r2SCAN run on intermetallic TbY₂Pd [Pnma], (031) face finished: work function = 3.34 eV
r2SCAN run on barium rhodium silicide (BaRh₆Si₄) [P6̄m2] finished: mean surface energy of the equilibrium shape = 1.59 J/m², share of the equilibrium shape on its main form of face = 47 %, flatness of the equilibrium shape = 1, elongation of the equilibrium shape = 1.08, sphericity of the equilibrium shape = 0.96, formation energy of a 5 nm particle = -0.646 eV per atom
r2SCAN run on Ag5In3 [C2/c] finished: formation energy = -0.04 eV/atom
r2SCAN run on calcium manganese iron germanide (CaMnFeGe₂) [P4/nmm] finished: shear modulus = 48 GPa, Young's modulus = 119 GPa
r2SCAN run on Ti₃CO₂ [Fddd], (010) face finished: surface energy = 1.48 J/m2
PBEsol run on manganese palladium silicide (MnPd₇₂Si₂₃) [P1] finished: volume = 14.2 Å³/atom
r2SCAN run on intermetallic HoGa [Pm3̄m], (110) face finished: work function = 3.39 eV
r2SCAN run on C15 Fe₂Sc, (311) face finished: work function = 3.68 eV